First-principles data

## α-Al₂O₃, F-for-O substitution, in the q = +1 charge state
r2SCAN results
Bader charge of Al (mean over 2 atoms 1.9 Å from the defect's centre): 2.51 e
Bader charge of Al (mean over 2 atoms 2.2 Å from the defect's centre): 2.51 e
Bader charge of O (mean over 6 atoms 2.6 Å from the defect's centre): -1.67 e
Bader charge of O (mean over 2 atoms 2.7 Å from the defect's centre): -1.67 e
Bader charge of O (mean over 3 atoms 2.8 Å from the defect's centre): -1.67 e